First-principles data

clean GaAs(110), surface Ga atom (bonded to 2 As, and to F and N of the adsorbate; 0.2 Å below the adsorbate-free surface's top heavy atom) beside reacted NF3 (split into FN (on As and Ga) and 2 × F (on Ga)), coverage 0.74 per nm²; HSE06 ΔSCF on r2SCAN+rVV10 geometries (remark: its lab check passed, but had no case like this; its calibration, in a metal, may not carry over; other products may be lower); Ga 2p3/2 core-level binding energy (CLBE, from the surface's pre-adsorption vacuum level, aligned to one measured peak): 1121.79 eV